r2SCAN+rVV10 run on yttrium antimonide (100) [Fm-3m]/nickel monoaluminide (110) [Pm-3m] interface finished: work of separation = 1.59 J/m², shortest distance across = 2.63 Å, contact potential = -0.84 eV
r2SCAN+rVV10 with HSE06 band edges run on BaMg2P2(0001) [P-3m1] contacted by copper(111) [Fm-3m] (remark: this method failed a lab check: a barrier's change between two metals on one substrate) finished: electron barrier = 0.35 eV, hole barrier = 1.40 eV